Simulation summary

crystal & symmetry & system & method & remark & result \\
\hline
orthorhombic NbW3C4 & Fmm2, orthorhombic & - & DFT-r2SCAN & - & formation energy -0.2 eV per atom \\
tetragonal TaP & I41md, tetragonal & - & DFT-r2SCAN & - & volume 16 Å³ per atom \\
orthorhombic La3Zn2Sn2 & Immm, orthorhombic & - & MACE-MPA-0 (machine-learned potential) & without LO-TO splitting & highest zone-center phonon 206 cm⁻¹ \\
CdZn2S3 & Cm & Al substituting for Cd (site 2 of 2), 1 in 6 & DFT-HSE06 & - & computed widest gap near the Fermi level 2.821 eV; computed gap between filled and empty levels 0.000 eV \\
monoclinic CsClF2 & C2/m, monoclinic & - & DFT-r2SCAN & - & lattice constant a 8.559 Å; lattice constant b 4.925 Å; lattice constant c 5.576 Å \\
hexagonal Sr7H12Br2 & P-6, hexagonal & Br-site Cl (15-fold site), 1 in 6 & DFT-HSE06 & - & computed widest gap near the Fermi level 4.807 eV; computed gap between filled and empty levels 4.807 eV \\
orthorhombic CsK2Au2 & Cmc21, orthorhombic & - & DFT-PBEsol & - & volume 39 Å³ per atom \\
tetragonal SrZnAsF & P4/nmm, tetragonal & - & vdW-DF-C09 & doubtful: it includes the strain energy of another functional's geometry & formation energy -2.0 eV per atom \\
orthorhombic PbCdSn2Te2Se2 & Pmmm, orthorhombic & - & DFT-HSE06 & doubtful: it includes the strain energy of another functional's geometry & formation energy -0.4 eV per atom \\
cubic La5Ru3Ga2 & I213, cubic & Ga-site Ge, 1 in 8 & DFT-PBEsol & - & substitution energy -0.4 eV \\
LaY3Ag2 & P4/mmm & - & MACE-MPA-0 (machine-learned potential) & - & shear modulus (Hill average) 24.09 GPa; Young's modulus (Hill average) 60.98 GPa; elastic constant C11 78.19 GPa; elastic constant C12 32.05 GPa; elastic constant C13 30.47 GPa; elastic constant C33 54.28 GPa \\
triclinic Au7Sb3 & P-1, triclinic & neutral antisite Au on the Sb sublattice (10-fold site), 30-atom cell & DFT-HSE06 & - & density of states within about 0.4 eV of the Fermi level 0.319 states/eV per atom \\
YGa2AlN4 & Pmm2 & neutral Al-on-Y antisite, 32-atom cell & SOGGA & - & computed widest gap near the Fermi level 1.652 eV; computed gap between filled and empty levels 1.652 eV \\
orthorhombic AlBi2Se4 & Pbam, orthorhombic & - & DFT-HSE06 & - & computed band gap 0.0 eV \\
tetragonal ordered BiOBr0.5I0.5 & P4mm, tetragonal & 2D form, 1 layer & PBEsol+D3(BJ) & - & hole mass (harmonic mean over directions) 0.445 m_e \\
MgCuInTe3 & Cm & (010) surface, 4.4 Å film & HSE03 & - & ionization energy 5.5 eV \\
Zr2WTiTe8 & P-1 & Sc substituting for Zr, 1 in 6 & OFR2 & doubtful: it includes the strain energy of another functional's geometry & substitution energy -0.3 eV \\
hexagonal Ti6Ga2As & P-62m, hexagonal & - & DFT-PBEsol & - & density of states within about 0.4 eV of the Fermi level 0.896 states/eV per atom \\
orthorhombic ordered RbAuSe0.5Te0.5 & Amm2, orthorhombic & (0 1 0) surface, 7.0 Å film & PET-MAD-S 1.6 (machine-learned potential) & doubtful: the cells may differ in a second way, such as a distortion that only some of them made, so their differences needn't come from the stated change & surface energy 0.2 J/m² \\
tetragonal Y4AuAl3 & P4/mmm, tetragonal & (1 1 0) surface, 5.0 Å film & TM & doubtful & density of states within about 0.2 eV of the Fermi level 0.822 states/eV per atom \\
orthorhombic ordered Ge0.75Si0.25 & Pmm2, orthorhombic & - & HSE12s & - & computed band gap 0.6 eV \\
stannite-type Cu2CdSnSe4 & - & Se-site Si, 1 in 16 & DFT-r2SCAN & - & lattice constant a 5.825 Å; lattice constant c 11.52 Å; mean distance from the doped site to its 4 nearest neighbours 2.432 Å; change in volume per atom -0.507 % \\
TaNb6Co6 & R-3m & (10-11) surface, 4.2 Å film & DFT-r2SCAN & - & magnetic moment 0.6 μB per atom \\
RuPdGa2 & - & (110) film, about 9 Å thick & v2-sregTM & - & work function 4.8 eV \\